Calculated properties

Task: estimate the DFT-r2SCAN result for ZrO2:Sn (Pca2₁, Sn on 6.25% of cation sites) (lattice-matched to the polar phase's (111) plane under +2% biaxial strain, own minimum-energy orientation, cation disorder from a single Zr30Sn2O64 SQS) (remark: not checked against measurements).
Answer: energy relative to the polar orthorhombic Pca2_1 film 0.0 meV per formula unit

Q: What does DD-PBE0 on HSE06 geometries give for Zn on Si's site next to interstitial Co in diamond cubic Si [Fd-3m] (charge 0, spin 1/2, about Cs symmetry, nucleus: Zn with 4 Si at 2.29 to 2.60 Å and 1 Co at 2.40 Å, part of the defect, 2.4 Å from the atom with the most spin) (remark: the ground state is unsure; may be spin-contaminated; the isotropic part lacks core polarization)?
A: The a_iso(⁶⁷Zn) is -6.69 MHz and the ⁶⁷Zn anisotropic hyperfine constant b (A∥ = a + 2b) is -4.97 MHz.

Task: estimate the r2SCAN+rVV10 on rescaled r2SCAN geometries result for P bound to the Al vacancy in Ru2Al3 [No. 139] (energetically preferred Al site, P adjacent to 5 Ru and 5 Al, includes forming the vacancy, P2 gas as the phosphorus source, removed atom going to pure aluminum) (remark: not checked against measurements).
Answer: E_sol (no ZPE) -1.27 eV and solution energy E_sol with r²SCAN ZPE -1.24 eV

Q: What does DFT-r2SCAN give for IrAl3 [No. 194] (Na3As prototype, [10-10] tensile loading, all other stresses zero)?
A: The minimum eigenvalue of the acoustic tensor at 12.5% tensile strain is 30.3 GPa.

Q: What does binary-encounter-Bethe (BEB) theory on G0W0 levels//ωB97X-D3(BJ) give for gaseous SbMe2(OSiMe3) (name: dimethyl(trimethylsiloxo)antimony) (remark: not checked against measurements)?
A: The total electron-impact ionization cross section at 10 eV is 0.270 Å², the total electron-impact ionization cross section at 12 eV is 1.24 Å², the total electron-impact ionization cross section at 15 eV is 3.95 Å², the total electron-impact ionization cross section at 20 eV is 10.2 Å², the total electron-impact ionization cross section at 30 eV is 18.7 Å² and the total electron-impact ionization cross section at 50 eV is 25.0 Å².

Task: estimate the HSE06 on r2SCAN geometries result for an O atom (bonded to 1 In and 2 Ga; 3.71 Å from the defect) at an O vacancy (charge +2; the missing O was bonded to 1 In and 2 Ga; nearest metals Ga at 2.1 Å, Ga at 2.3 Å, In at 3.2 Å, In at 3.4 Å and Ga at 3.5 Å) in amorphous In-Ga-Zn oxide (In:Ga:Zn = 1:2:1) (remark: such values missed their lab check; a learned potential made the glass; the structure isn't a minimum in HSE06; includes a lasting rearrangement of the glass).
Answer: nuclear quadrupole coupling constant C_Q of ¹⁷O 5.54 MHz

Task: estimate the r2SCAN ΔSCF on r2SCAN+rVV10 geometries result for an F atom (in F4W; bonded to W) of the adsorbed product of the step O-H* + O-WF5* → (O)2WF4* + HF (earlier: WF6 binds at O-H and loses F as HF) on amorphous InGaZnO4 with 6.9 OH per nm² (coverage 0.86 per nm²) (remark: not checked against measurements; one small patch, and a learned potential made the glass; the surface is metastable, as it has a lower form; the product may have lower forms; less sure, as electrons probably drifted into a level that the hole pulls down).
Answer: F 1s BE shift (reference: F attached to W in WF6 vapor) -2.82 eV and final-state contribution to the F 1s core-level shift relative to F bonded to W in gas-phase WF6 -1.20 eV

Task: estimate the DFT-HSE06 result for C on O's site next to F on O's site in α-Al2O3 [R-3c] (in its lowest form at each charge) (remark: the spin is unsure; its two charges lie on unlike sites or axes; not checked against measurements).
Answer: ε(+/0) − E_v 3.06 eV, d(E_T − E_V)/dp, +1/0 level 4 meV/GPa and pressure coefficient of the depth of the (+1/0) charge transition level below the conduction band edge 47 meV/GPa